SiO$_{2}$(101)-supported Co_6 (α-cristobalite phase, 2.4 –OSiMe3 and 2.4 –OH per nm² of surface) (best structure from the search, no reaction with the substrate) was studied in PBEsol (remark: the same calculation in r2SCAN+rVV10 missed its lab check; may include a change of the surface itself; an atom lies within the surface; a lower flat form between the capping groups may have been missed; rests on an intact structure that is metastable against reacting with the surface; a cluster changed between flat and heaped in this method; the flat form may be barely stable, or a saddle; the flat form isn't level), where its formation energy per atom relative to the bulk metal equals 2.41 eV, its average energy per atom needed to remove all atoms of the cluster from the surface to vacuum as free atoms equals 3.41 eV, its E_4 + E_2 − E$_{N}$ (adsorbed clusters, N the total number of atoms) equals 3.54 eV and its E_3 + E_3 − E$_{N}$ (adsorbed clusters, N the total number of atoms) equals 3.48 eV.
Mg_6 cluster on the clean InP(110) surface (best structure from the search, no reaction with the substrate) was studied in PBEsol (remark: the same calculation in r2SCAN+rVV10 missed its lab check; a larger cell may hold a lower, longer shape; the flat form isn't level), where its formation energy per atom relative to the bulk metal equals 0.04 eV, its average energy per atom needed to remove all atoms of the cluster from the surface to vacuum as free atoms equals 1.68 eV and its E_3 + E_3 − E$_{N}$ (adsorbed clusters, N the total number of atoms) equals -0.06 eV.